DFT results

Compound  Symmetry  Case  Theory  Remark  Mean density of states in a window of roughly ±0.4 eV centred on EF [states/eV per atom]
HfNb₃C₂N₂  P6̄m2  B incorporated on the N sublattice, sublattice concentration 1/8  r2SCAN  -  0.348
PtAu  P4/mmm  -  PW91  doubtful  0.808
WC-type NbN  P-6m2  -  PBE  -  0.128
W₂Ti₂C₃Si  P3̄m1  Nb incorporated on the W sublattice (3-fold site), with 25% niobium  PBE  -  0.386